Formula; Space group; Theory; Remark; DOS near E_F (about ±0.2 eV) [states/eV per atom]
PbZnH4; P4/mmm, no. 123; PBEsol; -; 0.159
WMoSi4; C2/m, no. 12; rev-vdW-DF2; doubtful: the average over energy may be far from the value at the Fermi level itself, and can even change the other way; 0.085
LaNbSe4; P-4m2, no. 115; PBE; -; 0.279
TiZrSe4; P-6m2, no. 187; LDA; doubtful; 0.372